Task: estimate the ωB97X-D3(BJ) result for gaseous TaCl5(CO)⁺ (doublet, cation of: carbonylpentachlorotantalum).
Answer: highest Hirshfeld spin population on one Cl atom 0.50 and Hirshfeld spin population on the carbonyl ligand 0.00

Task: estimate the ωB97X-D3(BJ) result for gaseous GeCl3(NHMe)⁻ (doublet, anion of: trichloro(methylamino)germane).
Answer: highest Hirshfeld spin population on one Cl atom 0.21 and Hirshfeld spin population on the methylamido ligand 0.04

Q: What does ωB97X-D3(BJ) give for gaseous MoCl3(OEt)⁺ (doublet, cation of: trichloro(ethoxo)molybdenum)?
A: The highest Hirshfeld spin population on one Cl atom is 0.10 and the Hirshfeld spin population on the ethoxo ligand is 0.03.

Task: estimate the ωB97X-D3(BJ) result for gaseous WCl5(OH)⁻ (doublet, anion of: pentachloro(hydroxo)tungsten).
Answer: highest Hirshfeld spin population on one Cl atom 0.06 and Hirshfeld spin population on the hydroxo ligand -0.01

Task: estimate the ωB97X-D3(BJ) result for gaseous MoCl3(OtBu)⁻ (quartet, anion of: (tert-butoxo)trichloromolybdenum).
Answer: highest Hirshfeld spin population on one Cl atom 0.14 and Hirshfeld spin population on the tert-butoxo ligand 0.14

Task: estimate the ωB97X-D3(BJ) result for gaseous PCl2(NEtMe)⁻ (doublet, anion of: dichloro(ethylmethylamino)phosphine).
Answer: highest Hirshfeld spin population on one Cl atom 0.08 and Hirshfeld spin population on the ethylmethylamido ligand 0.15

Q: What does ωB97X-D3(BJ) give for gaseous WCl5(PMe3) (name: pentachloro(trimethylphosphine)tungsten)?
A: The highest Hirshfeld spin population on one Cl atom is 0.09 and the Hirshfeld spin population on the trimethylphosphine ligand is 0.02.

Q: What does ωB97X-D3(BJ) give for gaseous PCl2(OtBu)⁺ (doublet, cation of: (tert-butoxy)dichlorophosphine)?
A: The highest Hirshfeld spin population on one Cl atom is 0.16 and the Hirshfeld spin population on the tert-butoxo ligand is 0.16.

Q: What does ωB97X-D3(BJ) give for gaseous BCl2(O2CH)⁺ (doublet, cation of: dichloro(formato)borane)?
A: The highest Hirshfeld spin population on one Cl atom is 0.42 and the Hirshfeld spin population on the formato ligand is 0.56.

Q: What does ωB97X-D3(BJ) give for gaseous WCl5(AsH3) (name: (arsine)pentachlorotungsten)?
A: The highest Hirshfeld spin population on one Cl atom is 0.09 and the Hirshfeld spin population on the arsine ligand is 0.01.

Q: What does ωB97X-D3(BJ) give for gaseous SnCl4(PH3)⁻ (doublet, anion of: tetrachloro(phosphine)tin)?
A: The highest Hirshfeld spin population on one Cl atom is 0.21 and the Hirshfeld spin population on the phosphine ligand is 0.04.

Task: estimate the ωB97X-D3(BJ) result for gaseous SnCl4(py)⁻ (doublet, anion of: tetrachloro(pyridine)tin).
Answer: highest Hirshfeld spin population on one Cl atom 0.19 and Hirshfeld spin population on the pyridine ligand 0.05

Task: estimate the ωB97X-D3(BJ) result for gaseous AlCl2(NHtBu)⁻ (doublet, anion of: (tert-butylamido)dichloroaluminium).
Answer: highest Hirshfeld spin population on one Cl atom 0.08 and Hirshfeld spin population on the tert-butylamido ligand 0.10

Q: What does ωB97X-D3(BJ) give for gaseous TaCl3(NMe2) (name: trichloro(dimethylamido)tantalum)?
A: The highest Hirshfeld spin population on one Cl atom is 0.06 and the Hirshfeld spin population on the dimethylamido ligand is 0.04.

Task: estimate the ωB97X-D3(BJ) result for gaseous AlCl2Br⁺ (doublet, cation of: bromodichloroaluminium).
Answer: highest Hirshfeld spin population on one Cl atom 0.31 and Hirshfeld spin population on the Br atom 0.68

Q: What does ωB97X-D3(BJ) give for gaseous SbCl2(SMe)⁻ (doublet, anion of: dichloro(methanethiolato)antimony)?
A: The highest Hirshfeld spin population on one Cl atom is 0.05 and the Hirshfeld spin population on the methanethiolato ligand is 0.11.